Simulation summary

* SrSbAsO6 in P312: GGA-PBEsol Hill shear modulus 52.84 GPa, polycrystalline Young's modulus (Hill) 136.1 GPa, elastic modulus C11 246.4 GPa, elastic modulus C12 109.6 GPa, elastic modulus C13 53.51 GPa
* Na2ZnSiSe2S2 in C2: MACE-MPA-0 (machine-learned potential) Hill shear modulus 13.25 GPa, polycrystalline Young's modulus (Hill) 34.51 GPa, ν_VRH 0.302, longitudinal sound speed in the polycrystalline material 3.854 km s⁻¹, speed of sound (shear waves, polycrystal) 2.053 km s⁻¹, elastic-constant Debye temperature TD 237.2 K
* VGaF6 in R-3: CHGNet 0.3.0 (machine-learned potential) Hill shear modulus 26.21 GPa, polycrystalline Young's modulus (Hill) 57.62 GPa, elastic modulus C11 52.20 GPa, elastic modulus C12 -12.85 GPa, elastic modulus C13 26.16 GPa, elastic modulus C33 79.20 GPa
* SrCO3 in R3m: SevenNet-0 (machine-learned potential) Hill shear modulus 27.28 GPa, polycrystalline Young's modulus (Hill) 68.91 GPa, elastic modulus C11 125.3 GPa, elastic modulus C12 39.84 GPa, elastic modulus C13 25.55 GPa, elastic modulus C33 51.10 GPa [expt.: SrCO3 (strontianite (aragonite type), Pnma): shear modulus = 32 GPa (single crystal, 298 K, from single-crystal stiffnesses, Brillouin spectroscopy)]
* Hf3TaAl2C2 in P3m1: PET-MAD-S 1.6 (machine-learned potential) Hill shear modulus 113.1 GPa, polycrystalline Young's modulus (Hill) 267.5 GPa, elastic modulus C11 289.0 GPa, elastic modulus C12 53.80 GPa, elastic modulus C13 81.91 GPa, elastic modulus C33 250.6 GPa
* Rb2LiRhBr6 in P-3m1: SevenNet-0+D3(BJ) (machine-learned potential) Hill shear modulus 3.62 GPa, polycrystalline Young's modulus (Hill) 9.96 GPa, elastic modulus C11 24.46 GPa, elastic modulus C12 11.56 GPa, elastic modulus C13 5.23 GPa, elastic modulus C33 28.71 GPa
* RbScCdF6 in P312: GGA-PBEsol Hill shear modulus 11.08 GPa, polycrystalline Young's modulus (Hill) 29.36 GPa, elastic modulus C11 61.99 GPa, elastic modulus C12 37.80 GPa, elastic modulus C13 17.19 GPa
* K2AuSb in Cmcm: GGA-PBEsol Hill shear modulus 8.77 GPa, polycrystalline Young's modulus (Hill) 22.79 GPa, ν_VRH 0.300, longitudinal sound speed in the polycrystalline material 2.471 km s⁻¹, speed of sound (shear waves, polycrystal) 1.321 km s⁻¹
* Cu4TeSe5 in I4/m: SevenNet-l3i5 (machine-learned potential) Hill shear modulus 25.74 GPa, polycrystalline Young's modulus (Hill) 69.54 GPa, elastic modulus C11 127.9 GPa, elastic modulus C12 59.33 GPa, elastic modulus C13 50.30 GPa, elastic modulus C33 124.5 GPa
* In2SSe2 in Imm2: GGA-PBEsol Hill shear modulus 13.15 GPa, polycrystalline Young's modulus (Hill) 33.32 GPa, ν_VRH 0.267, longitudinal sound speed in the polycrystalline material 2.866 km s⁻¹, speed of sound (shear waves, polycrystal) 1.616 km s⁻¹
* InAlTe3 in Cmc21: rVV10 Hill shear modulus 8.44 GPa, polycrystalline Young's modulus (Hill) 23.04 GPa, ν_VRH 0.364
* CaCd2ZnO4 in Imma: GGA-PBEsol Hill shear modulus 28.93 GPa, polycrystalline Young's modulus (Hill) 80.64 GPa, ν_VRH 0.394, longitudinal sound speed in the polycrystalline material 4.976 km s⁻¹, speed of sound (shear waves, polycrystal) 2.083 km s⁻¹
* YGe3 in Pm-3m: PET-OMAD-S (machine-learned potential) Hill shear modulus 32.17 GPa, polycrystalline Young's modulus (Hill) 85.08 GPa, elastic modulus C11 105.7 GPa, elastic modulus C12 66.90 GPa, elastic modulus C44 45.17 GPa, ν_VRH 0.322
* Sr2ZnO2I2 in C2/m: MACE-MPA-0 (machine-learned potential) Hill shear modulus 10.88 GPa, polycrystalline Young's modulus (Hill) 29.91 GPa, ν_VRH 0.375, longitudinal sound speed in the polycrystalline material 3.321 km s⁻¹, speed of sound (shear waves, polycrystal) 1.485 km s⁻¹, elastic-constant Debye temperature TD 169.9 K
* Rb6H4IBr in C2/m: PET-OMat-S (machine-learned potential) Hill shear modulus 6.59 GPa, polycrystalline Young's modulus (Hill) 16.20 GPa, ν_VRH 0.230, longitudinal sound speed in the polycrystalline material 2.543 km s⁻¹, speed of sound (shear waves, polycrystal) 1.506 km s⁻¹, elastic-constant Debye temperature TD 152.6 K
* CaGa3Ge in Cm: PET-OMat-S (machine-learned potential) Hill shear modulus 20.52 GPa, polycrystalline Young's modulus (Hill) 53.75 GPa, ν_VRH 0.310, longitudinal sound speed in the polycrystalline material 3.869 km s⁻¹, speed of sound (shear waves, polycrystal) 2.031 km s⁻¹, elastic-constant Debye temperature TD 243.2 K
* Ca2Cu2Sn in Cmmm: PET-OMat-S (machine-learned potential) (remark: doubtful: it relaxed to a cell whose proportions differ from the given one's by over 8%) Hill shear modulus 31.50 GPa, polycrystalline Young's modulus (Hill) 77.13 GPa, ν_VRH 0.224, longitudinal sound speed in the polycrystalline material 4.257 km s⁻¹, speed of sound (shear waves, polycrystal) 2.538 km s⁻¹, elastic-constant Debye temperature TD 297.9 K
* Be2ZnAs2 in P3m1: PET-OMat-S (machine-learned potential) Hill shear modulus 26.86 GPa, polycrystalline Young's modulus (Hill) 69.61 GPa, elastic modulus C11 127.3 GPa, elastic modulus C12 55.23 GPa, elastic modulus C13 20.00 GPa, elastic modulus C33 86.77 GPa
* Zr5Sn3O16 in P1: rigid-ion Morse (force field) (remark: doubtful: the cell isn't fully relaxed) Hill shear modulus 135.8 GPa, polycrystalline Young's modulus (Hill) 346.2 GPa, highest Γ-point phonon frequency of the simulation cell 893.2 1/cm, alloy formation enthalpy from the Pbca parent compounds ZrO2 and SnO2 3.117 meV/atom, ν_VRH 0.274, longitudinal sound speed in the polycrystalline material 8.152 km s⁻¹
* Sc3Hf2AlRh6 in Immm: SevenNet-l3i5 (machine-learned potential) (remark: doubtful: it relaxed to a cell whose proportions differ from the given one's by over 8%) Hill shear modulus 25.80 GPa, polycrystalline Young's modulus (Hill) 73.49 GPa, highest Γ-point phonon frequency of the simulation cell 248.5 1/cm, alloy formation enthalpy from the Fm-3m parent compounds ScHfRh2 and ScAlRh2 18.93 meV/atom, ν_VRH 0.424, longitudinal sound speed in the polycrystalline material 4.546 km s⁻¹
* Ti3VAl2C2 in P3m1: PET-OMat-S (machine-learned potential) Hill shear modulus 109.2 GPa, polycrystalline Young's modulus (Hill) 259.7 GPa, elastic modulus C11 286.5 GPa, elastic modulus C12 69.78 GPa, elastic modulus C13 65.66 GPa, elastic modulus C33 279.3 GPa
* CsCaCO3F in P-6m2: SevenNet-0 (machine-learned potential) Hill shear modulus 17.45 GPa, polycrystalline Young's modulus (Hill) 46.53 GPa, elastic modulus C11 68.04 GPa, elastic modulus C12 32.70 GPa, elastic modulus C13 35.81 GPa, elastic modulus C33 75.03 GPa
* In7As2Sb5 in R3m: MACE-MPA-0+D3(BJ) (machine-learned potential) Hill shear modulus 17.33 GPa, polycrystalline Young's modulus (Hill) 46.27 GPa, elastic modulus C11 77.83 GPa, elastic modulus C12 35.93 GPa, elastic modulus C13 28.85 GPa, elastic modulus C33 78.17 GPa
* ScCuTe2 in P-421m: GGA-PBEsol Hill shear modulus 29.88 GPa, polycrystalline Young's modulus (Hill) 76.13 GPa, elastic modulus C11 80.84 GPa, elastic modulus C12 39.85 GPa, elastic modulus C13 45.99 GPa
* Au2AgAl in R-3m: MACE-MPA-0 (machine-learned potential) Hill shear modulus 18.43 GPa, polycrystalline Young's modulus (Hill) 51.53 GPa, elastic modulus C11 90.57 GPa, elastic modulus C12 65.84 GPa, elastic modulus C13 85.78 GPa, elastic modulus C33 167.2 GPa
* ZrNbSe4 in I-4m2: PET-OMAD-S (machine-learned potential) Hill shear modulus 40.07 GPa, polycrystalline Young's modulus (Hill) 96.90 GPa, elastic modulus C11 233.1 GPa, elastic modulus C12 21.87 GPa, elastic modulus C13 2.94 GPa, elastic modulus C33 67.73 GPa
* CrMn2Pt in P4/mmm: PET-OMat-S (machine-learned potential) Hill shear modulus 106.3 GPa, polycrystalline Young's modulus (Hill) 246.2 GPa, elastic modulus C11 218.0 GPa, elastic modulus C12 38.74 GPa, elastic modulus C13 82.40 GPa, elastic modulus C33 247.6 GPa
* YHfB4 in P6/mmm, 1/1 SL: PET-OMAD-S (machine-learned potential) Hill shear modulus 170.1 GPa, polycrystalline Young's modulus (Hill) 394.2 GPa, elastic modulus C11 440.9 GPa, elastic modulus C12 46.51 GPa, elastic modulus C13 110.0 GPa, elastic modulus C33 321.6 GPa
* MgPb2S2Se in I4/mmm: PET-OMAD-S (machine-learned potential) Hill shear modulus 16.71 GPa, polycrystalline Young's modulus (Hill) 45.27 GPa, elastic modulus C11 87.21 GPa, elastic modulus C12 51.72 GPa, elastic modulus C13 19.89 GPa, elastic modulus C33 110.2 GPa
* In4AsP3 in Cm: GFN1-xTB (tight binding) Hill shear modulus 22.28 GPa, polycrystalline Young's modulus (Hill) 59.85 GPa, ν_VRH 0.343, empirically estimated Vickers hardness 3.364 GPa, longitudinal sound speed in the polycrystalline material 4.395 km s⁻¹, speed of sound (shear waves, polycrystal) 2.147 km s⁻¹
* Y6InBiC2 in Fm-3m: MACE-MPA-0 (machine-learned potential) Hill shear modulus 54.25 GPa, polycrystalline Young's modulus (Hill) 132.9 GPa, elastic modulus C11 154.1 GPa, elastic modulus C12 43.87 GPa, elastic modulus C44 53.68 GPa, highest Γ-point phonon frequency of the simulation cell 428.6 1/cm
* Mg2Zn3O5 in R3m: MACE-MPA-0 (machine-learned potential) Hill shear modulus 44.25 GPa, polycrystalline Young's modulus (Hill) 118.8 GPa, elastic modulus C11 191.8 GPa, elastic modulus C12 107.0 GPa, elastic modulus C13 80.20 GPa, elastic modulus C33 210.3 GPa